compound & space group & theory & remark & mixing enthalpy with respect to R$\bar{3}$ Ba$_2$Ta$_{15}$O$_{32}$ and R$\bar{3}$ Pb$_2$Ta$_{15}$O$_{32}$ [meV atom⁻¹] \\
\hline
BaPbTa$_{15}$O$_{32}$ & R3 & DFT-PBEsol & doubtful: the cell and its end members may not have kept one structure & 1.055 \\